Simulation summary

| Crystal | Symmetry | Case | Functional | Remark | Result |
|---|---|---|---|---|---|
| monoclinic Ca3Mn2N4 | No. 12 | alternating spin-up and spin-down (010) planes | SOGGA | - | theoretical band gap 0.00 eV |
| orthorhombic V2Cr2Al5 | No. 71 | - | LDA+SOC | - | DOS within ~0.2 eV of E_F 0.851 states/eV per atom; maximum site-projected spin moment 0.789 μ_B; maximum absolute local orbital moment 0.007 μ_B |
| In2CoNiSb2 | R3m | - | DFT (PBEsol) | - | cell volume per atom 19.3 Å^3/atom |
| monoclinic Ga2Al2NP3 | No. 8 | +2% biaxial strain parallel to (100) | TPSS | - | directionally averaged hole effective mass (harmonic mean) 0.270 mₑ |
| LuCo3CuC | P6/mmm | - | MACE-MPA-0 (machine-learned potential) | - | ΔE_f -0.20 eV/atom |
| tetragonal KFeP | No. 129 | pressure: 1.5 GPa | OFR2 | - | DOS within ~0.2 eV of E_F 0.559 states/eV per atom |
| monoclinic Ti2IrAl5 | No. 12 | - | DFT (PBEsol) | - | ΔE_f -0.41 eV/atom |
| tetragonal Sb2InSn | No. 123 | -3% equibiaxial strain in (001), other strain components zero | HSE06 hybrid DFT | doubtful: the k-mesh, or the interpolation on it, may be too coarse | DOS within ~0.2 eV of E_F 0.441 states/eV per atom; mean carrier speed at the Fermi energy 9.318 10⁵ m/s |
| orthorhombic K2Ag2TiSe4 | No. 21 | - | DFT (PBEsol) | doubtful | directionally averaged hole effective mass (harmonic mean) 0.661 mₑ |
| orthorhombic AgTeS2 | No. 31 | pressure: 4 GPa | r2SCAN meta-GGA | - | DOS within ~0.2 eV of E_F 0.220 states/eV per atom |
| tetragonal SrHgIn3 | No. 107 | - | DFT-LDA | - | DOS within ~0.2 eV of E_F 0.274 states/eV per atom |
| rhombohedral MnZn4Sn | No. 160 | - | PBEsol+DMFT | - | largest lasting magnetic moment of any d shell in the paramagnetic regime 3.291 μ_B; maximum instantaneous local moment of a d shell 3.447 μ_B |
| trigonal CSe2 | No. 164 | - | HSE06 hybrid DFT | - | DOS within ~0.2 eV of E_F 0.480 states/eV per atom; mean carrier speed at the Fermi energy 7.470 10⁵ m/s |
| BaSrZr2O6 | R3m | - | r2SCAN meta-GGA | doubtful: the result may have an error that comes from the set-up or the analysis | electron effective mass m* 0.52 mₑ |
| tetragonal SrHfO3 | I4/mcm | -1.5% uniaxial strain along [110] | SCAN+rVV10 | - | cell volume per atom 13.3 Å^3/atom |
| triclinic C6H3I2NTe3 | No. 2 | - | HSE06+D3(BJ) | doubtful | theoretical minimum direct energy gap 0.339 eV |